First-principles data

- dehydrated a-SiO2 surface carrying free OH groups (1.4 per nm²) alongside strained, exposed Si atoms, N atom (in C3H8N; bonded to 2 C, and to Si of the surface) of reacted Zr(NEtMe)4 (split into C9H24N3Zr (on O and Si) and C3H8N (on Si)), adsorbed at a surface density of 0.69 × 10¹⁴ per cm²: HSE06 ΔSCF on r2SCAN+rVV10 geometries (remark: its lab check passed, but had no case like this; one small patch, and a learned potential made the glass; the surface is metastable, as it has a lower form; other products may be lower) N 1s core-electron binding energy (CEBE) from the adsorbate-free substrate's vacuum level on a scale anchored to one measured line 403.30 eV
- MeOH adsorbed on amorphous Si2N2O with 1.7 NH2, 3.4 OH and 3.4 NH per nm², 0.85 intact molecules per nm²: RPBE-D3//r2SCAN+rVV10 (remark: not checked against measurements; one small patch, and a learned potential made the glass; the surface is metastable, as it has a lower form) adsorption energy, defined as E(adsorbate/surface) − E(surface) − E(free adsorbate) -0.83 eV
- In–O bond cleavage in the indium silicate cluster model [In(OH)3–OSi(OH)3]⁻ by aqueous HF, 3 additional explicit water molecules, 1 M etchant, pathway in which the metal first binds the incoming group: B3LYP-D4/C-PCM (remark: this method missed its lab check; the metal has fewer neighbors than in many solids, so may react far more easily than its film; the metal may hold too few waters; ωB97M-V's barriers on metals are below measured ones; forms with a further bridge, which can be much lower, were left out) free-energy increase ΔG at 25 °C between the two states identified by ωB97M-V as setting the barrier 24.7 kJ mol⁻¹
- Pca2_1 ZrO2 (111) slab in vacuum (5 cation layers), polar along c, 1 × (2 N in place of 3 O) on each face of the 46 Å² cell: LDA on r2SCAN+rVV10 geometries (remark: not checked against measurements) ΔE_bulk of the parent phase relative to the m-phase (P21/c) 40.1 meV per cation
- hexagonal GaN, tin on the gallium site next to the gallium vacancy, net spin moment: 3 μB for charge +1, 2 μB for charge 0: DD-r2SCAN (remark: the spin is unsure; such values missed their lab check) vertical luminescence energy for conduction-band electron capture, initial defect charge +1 1.87 eV, optical ionization energy (vertical) for electron detrapping from charge 0 3.14 eV, vertical photoluminescence energy for hole capture at charge 0 0.55 eV, vertical photoionisation energy for hole release from charge state +1 1.82 eV
- •N≡Ga3 center near the Si3N4 interface with polar GaN surfaces, 0.8 Å into the GaN from interface 2, the N face, (000-1), of GaN against Si3N4, total charge 0, reaction: N• + H2 → N-H + H: LC-ωPBE + transition-state theory with a kT/h prefactor (remark: one path at one site in one model; the released atom ends up bonded, not free; the reactants have a lower arrangement; not checked against measurements) log10 of the zero-point-energy-corrected forward reaction frequency in Hz (s⁻¹) at 125 °C 9.5, log10 of the zero-point-energy-corrected forward reaction frequency in Hz (s⁻¹) at 400 °C 11.1
- amorphous InGaZnO4, Ga atom (with a share of the trapped electrons; neighbours O at 1.92, 1.94 and 1.94 Å; nearest metal Zn at 2.48 Å; 3.1 Å from the defect) at interstitial H (charge -1; as a hydroxyl; nearest metals Ga at 2.4 Å, Ga at 2.5 Å, Zn at 2.8 Å, Ga at 2.9 Å and Ga at 3.1 Å): HSE06 ΔSCF on r2SCAN geometries (remark: not checked against measurements; a learned potential made the glass; metals trap two of the electrons, and in HSE06 such forms are almost never as stable as charge +1; without the cell's charged background, about 0.2 eV higher per unit of positive charge) Ga 2p core-level shift (CLS) from the mean Ga binding energy in the pristine film -0.65 eV
- alpha-Al2O3 (R-3c, #167), germanium on the aluminum site, defect charge -3, Ge in a relaxed off-site position, scattering by free carriers excluded, 1e20 defects per cm³, at 300 K within the RTA: PBEsol (partly with r2SCAN force constants) + T-matrix and Boltzmann transport (remark: the same calculation in r2SCAN missed its lab check on dopants that give free carriers; the defect's scattering is probably a little low; may not be converged in the phonon mesh) ν at 50% cumulative κL 4.1 THz, phonon MFP at 50% thermal conductivity accumulation 32 nm